At the DFT-PBEsol level, the Sn$_{Ga}$ defect (next to 4 As) in Ga$_{3}$Al$_{3}$P$_{4}$As$_{2}$ (space group P-4m2) (1/12 substitution) shows a ΔE$_{sub}$ of 1.43 eV.

According to rVV10, the Ta$_{V}$ defect (site 2 of 2) in Mo$_{2}$V$_{2}$S$_{3}$Se$_{5}$ (space group Pm) (1/4 substitution) has a ΔE$_{sub}$ of -0.35 eV.

According to PET-OMat-S (machine-learned potential), Ni substituting for Hf in cubic Hf3N4 (space group I-43d) (1 in 12) has a ΔE$_{sub}$ of 6.86 eV.

At the DFT (LDA) level, In substituting for Ge in Co2AlGe (space group P4/mmm) (1 in 8) (remark: doubtful: it includes the strain energy of another functional's geometry) shows a ΔE$_{sub}$ of 1.13 eV.

At the DFT (r2SCAN) level, C substituting for O (site 4 of 4) in monoclinic LaTaO4 (space group P21/c) (1 in 16) shows a ΔE$_{sub}$ of 8.44 eV.

At the DFT (r2SCAN) level, the Ni$_{Cu}$ defect in Hf$_{4}$CuGaC$_{2}$ (space group P-6m2) (1/4 substitution) shows a ΔE$_{sub}$ of -0.40 eV.

At the DFT-PBEsol level, the Y$_{Ca}$ defect (6-fold site) in Ca$_{3}$Cu$_{2}$ (space group P4/mbm) (1/18 substitution) shows a ΔE$_{sub}$ of -0.14 eV.

According to MACE-MPA-0 (machine-learned potential), In substituting for Al (site 1 of 2) in IrAl3 (space group Pnma) (1 in 24) has a ΔE$_{sub}$ of 0.85 eV.

According to hybrid DFT (HSE06), Ga substituting for Si (3-fold site) in ScRhNiSi3 (space group C2/m) (1 in 24) has a ΔE$_{sub}$ of 0.21 eV.

According to PET-OMat-S (machine-learned potential), the Al$_{Zn}$ defect in MnZnGa$_{2}$ (space group P4/mmm) (1/8 substitution) has a ΔE$_{sub}$ of -0.03 eV.

According to r2SCAN+SOC, the Zn$_{Ga}$ defect in HfZr$_{2}$Ga$_{2}$ (space group P4/mbm) (1/12 substitution) (remark: doubtful: it includes the strain energy of another functional's geometry) has a ΔE$_{sub}$ of 1.10 eV.

According to DFT-PBEsol, the Hf$_{Nb}$ defect in Ti$_{2}$NbSn (space group P4$_{2}$/mmc) (1/8 substitution) has a ΔE$_{sub}$ of -0.02 eV.